Simulation summary

When a pair made of copper replacing zinc and magnesium replacing zinc (CuZn–MgZn) in wurtzite ZnO (P6_3mc) (charge 0, spin 1/2, about C1 symmetry, nucleus: O with 3 Zn at 1.96 Å and 1 Cu at 2.04 Å, 2.04 Å from the atom with the most spin) is calculated with HSE06, the isotropic ¹⁷O HFCC is -1.12 MHz, the A_dip(¹⁷O) (A∥ = A_iso + 2A_dip) is -2.75 MHz, the C_Q(¹⁷O) is 0.81 MHz, the quadrupole asymmetry parameter is 0.53, the Voronoi spin population of the atom is 0.012 electrons and the site-projected net spin of p character (PAW sphere) is 0.011 electrons.

When Ca adatom on free-standing 1H-MoSe2 monolayer with a MoSe_6 vacancy, one Mo removed with all six nearest Se is calculated with r²SCAN+rVV10 (remark: not checked against measurements; the empty opening is metastable; assumes that the spin changes freely; leaving the opening costs more), the cross-layer diffusion barrier starting at the landing site is 0.31 eV.

When the reaction Al(N(CH3)2)(C2H5)* → Al(C2H5)* + N(CH3)2* on Al-terminated D023-ZrAl3(110) is calculated with r²SCAN+rVV10//rev-vdW-DF2 (remark: this method puts whole depositions too far uphill), the Δ_rE for separately adsorbed species is -0.17 eV.

When CH3CH2OH/GaP(110) (bare surface) (coverage 0.80 per nm², intact) is calculated with ωB97M-V//r²SCAN+rVV10 (remark: the same calculation in r2SCAN+rVV10 missed its lab check), the adsorbate binding energy E_b (more negative = stronger binding) is -1.21 eV.

When an In atom (bonded to 6 O; 3.80 Å from the defect) at an O vacancy holding two H (charge +2; as one H on metal and a hydroxyl; the missing O was bonded to 2 In and 1 Ga; nearest metals In at 2.0 Å, In at 2.1 Å, Ga at 2.8 Å, Ga at 3.0 Å and Ga at 3.4 Å) in amorphous InGaZnO_x (In/Ga/Zn molar ratio 3/2/1) is calculated with HSE06 on r²SCAN geometries (remark: such values missed their lab check, which had only other elements; a learned potential made the glass), the ¹¹⁵In quadrupolar coupling constant C_Q is -132 MHz.

We ran HISS on a pair made of boron replacing gallium and an arsenic vacancy (BGa–VAs) in zinc blende GaAs (F-43m) (net spin 0 μB at charge +3 and 1 μB at charge +2) (remark: one charge is never the lowest (negative U); such values missed their lab check) and found that its reorganization energy in charge state +3, from the optimized geometry of charge state +2 is 0.43 eV, its Huang–Rhys factor in charge state +3, starting from the geometry of charge state +2 is 31, its ħΩ (charge +3, +3/+2 configuration coordinate) is 13 meV, its reorganization energy in charge state +2, from the optimized geometry of charge state +3 is 0.17 eV, its Huang–Rhys factor in charge state +2, starting from the geometry of charge state +3 is 15 and its ħΩ (charge +2, +3/+2 configuration coordinate) is 10 meV.

We ran PBEsol at r²SCAN's lattice on a pair made of beryllium replacing indium and nitrogen replacing phosphorus (BeIn–NP) in zinc blende InP (F-43m) (charge +2, Cs symmetry, local vibrational mode: the 2nd highest of 9 found about its light atoms) and found that its harmonic mode frequency ω (64-site supercell, Brillouin zone sampled at one point) is 784 cm^-1.

We ran RPBE//rev-vdW-DF2 on the reaction Ru(CH3)Cp(CO)2* → RuCp(CO)2* + CH3* on Ru(0001) precovered with 10.1 H per nm² (1.59 nm² cell) (remark: the search may have missed a lower arrangement of the layer) and found that its forward barrier E_a,fwd, referenced to the adsorbed reactant is 0.54 eV, its saddle-point energy with respect to the gaseous reactant is 0.49 eV and its transition-state destabilization relative to the clean surface, both energies referenced to the gas (positive = less stable) is 0.48 eV.

When an O atom (bonded to 1 In and 2 Ga at 1.84 to 2.13 Å) in amorphous In-Ga-Zn oxide (In:Ga:Zn = 2:3:1) (defect-free, quenched sample 6) is calculated with r2SCAN (remark: such values missed their lab check; a learned potential made the glass), the ¹⁷O quadrupolar coupling constant C_Q is 6.27 MHz and the η (EFG) is 0.52.

We ran r2SCAN on an O atom (bonded to 3 In and 1 Zn; 2.83 Å from the defect) at interstitial H (charge -1; as H on metal; nearest metals Zn at 1.8 Å, In at 2.0 Å, In at 3.3 Å, In at 3.3 Å and In at 3.4 Å) in amorphous In-Zn oxide (In:Zn = 5:1) (remark: not checked against measurements; a learned potential made the glass; usually not the lowest form at this charge; without the cell's charged background, about 0.2 eV higher per unit of positive charge; with the core hole its sign may differ) and found that its O 1s BE shift (initial state only) vs. mean O BE of the defect-free film is -0.13 eV and its initial-state ΔBE(O 1s) vs. the same atom without the defect is -0.32 eV.

When an O vacancy with added Cl near the interface of amorphous ZrO2 on amorphous Al2O3 (0.1 Å into the amorphous Al2O3 from interface 1) is calculated with HSE06 (remark: one site in one model), the total spin moment in charge state -1 is 0.00 Bohr magnetons, the nearest-neighbour distance of the Cl atom (Cl–Al), q = -1 is 2.229 angstrom and the atomic charge of Cl in the intrinsic atomic orbital basis, charge state -1 is -0.16 e.

When the reaction MeOH → OMe* + H* (dissociative adsorption) on bare monoclinic HfO2(-111) (1.31 nm² cell) is calculated with transition-state theory on HSE06-D3(BJ)//r²SCAN+rVV10 (remark: r2SCAN+rVV10 missed its lab check on barriers), the log10 surface reaction rate constant (s⁻¹, from the adsorbed state, 100 °C) is 9.8, the log10 surface reaction rate constant (s⁻¹, from the adsorbed state, 200 °C) is 10.3, the log10 surface reaction rate constant (s⁻¹, from the adsorbed state, 300 °C) is 10.7 and the log10 surface reaction rate constant (s⁻¹, from the adsorbed state, 400 °C) is 11.0.

We ran r²SCAN+rVV10 on rev-vdW-DF2 geometries on an ordered monolayer of the amine C10H6F17N (R-NH2 → RNH2*, R = 1H,1H,2H,2H-perfluorodecyl) on Al2O3(1-102) (α phase, clean surface) (2.74 molecules per nm², 2 per cell) (remark: this kind of calculation missed its lab check; such changes were mostly too negative) and found that its change in work function after coating, taken as the vacuum-level step with band bending neglected is -1.40 eV.

We ran r²SCAN+rVV10 on one Cd atom on free-standing monolayer 1T-HfS2 with two S vacancies, one in each face and as close as they can be (where it lands) and found that its Q_B(Cd) is 0.07 e and its shortest cadmium–hafnium distance is 3.13 angstrom.

We ran r2SCAN on an O atom (bonded to 1 In and 2 Zn at 1.84 to 2.09 Å) in amorphous InGaZnO_x (In/Ga/Zn molar ratio 3/1/1) (defect-free, quenched sample 5) (remark: such values missed their lab check; a learned potential made the glass) and found that its ¹⁷O quadrupolar coupling constant C_Q is 4.20 MHz and its η (EFG) is 0.42.

When BeO (P63mc) (wurtzite structure, in shear on (10-10) along [-12-10], other stresses relaxed) is calculated with r2SCAN, the d(Be–O) of the most stretched bond at shear strain γ = 17.5% is 1.710 angstrom, the d(Be–O) of the most stretched bond at shear strain γ = 21% is 1.725 angstrom, the d(Be–O) of the most stretched bond at shear strain γ = 24.5% is 1.741 angstrom, the d(Be–O) of the most stretched bond at shear strain γ = 28% is 1.756 angstrom, the d(Be–O) of the most stretched bond at shear strain γ = 31.5% is 1.770 angstrom and the d(Be–O) of the most stretched bond at shear strain γ = 35% is 1.784 angstrom.

We ran HSE06 on bromine replacing fluorine (BrF) in CaF2 (Fm-3m) (remark: this charge state isn't settled) and found that its r_min(Br–F), charge state q = +4 is 1.89 angstrom, its Br dopant offset from the lattice site at q = +4 is 0.01 angstrom, its r_min(Br–F), charge state q = +2 is 1.94 angstrom, its Br dopant offset from the lattice site at q = +2 is 0.20 angstrom, its r_min(Br–Ca), charge state q = 0 is 2.64 angstrom and its Br dopant offset from the lattice site at q = 0 is 0.01 angstrom.

When the reaction MoCl4(g) + 10/3 SiH3N(CH3)2(g) → MoSi2(s) + 4/3 SiCl3N(CH3)2(g) + 2 CH3NCH2(g) + 6 H2(g) is calculated with CCSD(T) with measured sublimation enthalpies and rev-vdW-DF2's formation energy of the solid, the reaction enthalpy at 298 K is -3.54 eV.

We ran PBEsol ΔSCF on r²SCAN+rVV10 geometries on a Cl atom (bonded to 3 Pd of the surface) of reacted SiCl4 (split into Cl3Si (on Pd) and Cl (on Pd)) on pristine palladium (111) substrate (coverage 0.95 per nm²) (remark: not checked against measurements; other products may be lower) and found that its BE(Cl 2p3/2) + Φ(adsorbate-free surface) − BE(Cl 2p3/2, Cl bonded to Si in SiCl4 gas) is -3.15 eV.

We ran rev-vdW-DF2 on the band of the skeletal bend at CH bonded to two C and Ir (mixed with the C-C stretch of CH3 bonded to C; the lower in wavenumber of 2 such; one mode per cell) at the reacting site after the step Pt(MeCp)Me3 → Pt(MeCp)Me2* + Me* on pristine Ir(111) slab (1.0 nm² cell) (remark: not checked against measurements; other bonds also changed, which the equation doesn't show; the product may have lower forms) and found that its surface-normal component of the infrared intensity per cell is 0.0 km/mol.

We ran HSE06 on copper at a substitutional site (CuGe) in diamond-cubic Ge (at the measured lattice, charge -2, spin 1/2, about Cs symmetry, nucleus: Ge with 1 Cu at 2.35 Å and 3 Ge at 2.44 to 2.46 Å, with the most spin) (remark: probably depends on the cell's size; sensitive to the k-mesh) and found that its Voronoi spin population of the atom is 0.183 electrons, its site-projected net spin of s character (PAW sphere) is 0.026 electrons and its site-projected net spin of p character (PAW sphere) is 0.095 electrons.

When the mean spectrum of 8 random O atoms in amorphous Ga2O3 (a-Ga2O3) (defect-free, quenched sample 8, 1 eV broadening, energy scale calibrated to ZnO's measured peak) is calculated with LAK with a full core hole on r²SCAN geometries (remark: such values missed their lab check; a learned potential made the glass), the oxygen K-edge XAS onset (0.25 Mb cross-section threshold) is 532.75 eV, the O K-edge absorption centroid position in the 528–548 eV window is 538.96 eV, the X-ray absorption peak energy E_p (O K edge, 1st of 2 peaks) is 534.9 eV and the absorption peak position E_peak at the O K edge (peak 2 of 2) is 540.0 eV.

We ran r²SCAN+rVV10 on a surface Al atom (bonded to 9 Al, and to O of the adsorbate; 0.2 Å above the adsorbate-free surface's top heavy atom) beside intact adsorbed Si(OEt)4 on pristine aluminum (111) substrate (coverage 0.91 per nm²) and found that its min. Al-Al bond distance is 2.82 angstrom, its max. Al-Al bond distance is 3.01 angstrom and its bond length between surface Al and adsorbate O is 2.27 angstrom.

When a Ti atom (in Cl3Ti; bonded to 3 Cl, and to 2 O of the surface) of the adsorbed product of the step TiCl4 → TiCl3* + Cl* on bare MgO (100) substrate (coverage 0.71 per nm²) is calculated with r²SCAN+rVV10 (remark: the product may have lower forms), the shortest Ti–Cl bond length is 2.21 angstrom, the maximum Ti–Cl bond length is 2.41 angstrom, the min. Ti-O bond length (to surface) is 1.89 angstrom, the distance from Ti to the farthest surface O atom bonded to it is 1.92 angstrom and the height h above the top non-H atom of the adsorbate-free slab is 1.9 angstrom.

We ran r2SCAN on the N-for-O substitution in amorphous Ga-Zn oxide with 2 Ga to every 1 Zn (at an O site originally bonded to Ga at 1.83 Å, Ga at 1.84 Å, Zn at 2.02 Å) (remark: a learned potential made the glass; not checked against measurements, and a related check on crystals missed; one site in one model) and found that its E(+1/-1) - E_VBM is 0.82 eV.

We ran PBEsol ΔSCF on HSE06 geometries on a Ge atom (bonded to 3 Si at 2.42 to 2.59 Å and 1 Ge at 2.43 Å; 3.6 Å from the defect's centre; 6.5 Å into the Si0.75Ge0.25 from the other interface) at a Si vacancy (charge -1; spin moment 1 μB; 8.9 Å into the Si0.75Ge0.25 from the interface) in a stack of SiO2/Si0.75Ge0.25(001) strained to Si (remark: atoms' shifts narrowly missed their lab check; one small model of the interface; the alloy is an ordered stand-in; the mean of any spin-split line) and found that its Ge 2p XPS chemical shift relative to the average binding energy inside defect-free Si0.75Ge0.25 is -0.45 eV.

We ran DD-PBE0 on HSE06 geometries on Sc on Ge's site in rutile GeO2 (P42/mnm) (charge 0, spin 1/2, about Cs symmetry, nucleus: Ge with 6 O at 1.88 to 1.91 Å, 4.32 Å from the atom with the most spin, mean of 2 alike) and found that its ⁷³Ge quadrupolar coupling constant is 16.2 MHz and its Voronoi spin population of the atom is 0.000 electrons.

When a pair made of beryllium replacing aluminum and germanium replacing aluminum (BeAl–GeAl) in wurtzite AlN (P6_3mc) (charge -1, spin 1/2, about Cs symmetry, nucleus: Ge with 4 N at 1.95 to 2.00 Å, part of the defect and with the most spin) is calculated with PBEsol on HSE06 geometries (remark: this charge is never the stable one; the sign means little, as η is near 1), the ⁷³Ge quadrupolar coupling constant is -12.7 MHz.

We ran HSE06 on an O vacancy near the interface of HfO2/SiO2 on Si(001) (model 2) (2.8 Å into the amorphous SiO2 from interface 3, the second interface of SiO2 with HfO2, at a site bonded to 2 Si) (remark: one site in one model) and found that its total spin moment in charge state +2 is 0.00 Bohr magnetons and its minimum silicon–silicon separation across the vacancy in the +2 charge state is 4.66 angstrom.

When gold at the [1-10] tilt Σ3 (112) symmetric coincidence-site-lattice grain boundary in BCC Mo (one solute atom per 0.73 nm²) is calculated with RPBE (remark: only its sign in r2SCAN was checked against measurements), the Rice-Wang strengthening energy per solute atom (positive = strengthening, negative = embrittling), solute in its most stable site on either fracture surface is -1.72 eV.

When a Ga dangling bond (backed by three N) with added OH near the interface of HfO2 on GaN(0001) (0.7 Å into the GaN from interface 1, the Ga face, (0001), of GaN against HfO2) is calculated with r2SCAN (remark: one site in one model; the site was built around H, so may be tight; a lower structure may be missing; the passivant also bonds to other atoms; its depth differs with its charge; not checked against measurements), the OH-radical binding energy (bound if >0), q = 0 before and after binding is 4.93 eV, the OH dissociation energy to the free OH radical, Fermi level at the valence-band edge of GaN is 2.75 eV, the E_b (>0 bound, free OH radical reference) at midgap E_F of GaN is 3.93 eV and the OH removal energy to a free OH radical with E_F at the GaN conduction-band minimum is 4.93 eV.

We ran ωB97M-V/SMD//B3LYP-D4 on the aqueous oxidation of the Ge-Si bond of GeH2-Si on an edge of a ten-atom cage cut from silicon and capped with H, as on a (100) face, with Si elsewhere (a cluster model of SiGe) by H2O2 (3 further explicit waters, etchant at 1 mol/L, multistep oxidation) (remark: this method missed its lab check) and found that its Gibbs free energy of the reactant complex relative to the separated reactants at 25 °C is 26.1 kJ/mol, its intermediate Gibbs free energy w.r.t. reactants at infinite separation (unbroken bond, 25 °C) is 99.6 kJ/mol, its Gibbs energy of the second transition state relative to the separated reactants (Ge-O forms, Ge-Si breaks, O-O breaks and H transfer, 25 °C) is 132.6 kJ/mol and its ΔG(separated reactants → product complex) at 25 °C is -374.3 kJ/mol.